DFT results

crystal & symmetry & functional & remark & ΔE$_f$ [eV atom⁻¹] \\
\hline
Cu$_2$Sn$_3$Pb & Pn$\bar{3}$m & r²SCAN & - & 0.13 \\
Rb$_3$Na$_6$Sb$_2$AsO$_{12}$ & I222 & PBEsol+D3(BJ) & doubtful: it includes the strain energy of another functional's geometry & -1.70 \\
In$_6$Al$_3$GaP$_{10}$ & C2 & LDA & doubtful: it includes the strain energy of another functional's geometry & -0.34 \\
Ca$_4$Cd$_3$AuZn$_8$ & Cm & AM05 & doubtful: it includes the strain energy of another functional's geometry & -0.22 \\